Calculated properties

With HSE06, we obtain for Co7Pd4Ni3 (P3m1) a density of states within about 0.4 eV of the Fermi level of 0.329 states/eV per atom, a spin polarisation near the Fermi level of -25.73 % and a largest spin moment on one atom of 2.330 μB.

Calculations on Sn2GeSi2 (C2/m) with HSE06 (remark: doubtful) yield a density of states within about 0.4 eV of the Fermi level of 0.092 states/eV per atom.